DFT results

Task: estimate the ωB97M-V//r2SCAN+rVV10 result for the etch reaction TiO2(s) + 4 CH3COOH(g) → Ti(CH3COO)4(g) + 2 H2O(g) of bulk TiO2 crystal (space group P42/mnm) (remark: only r2SCAN+rVV10 has a lab check's verdict).
Answer: energy change of the overall reaction per etched atom 0.58 eV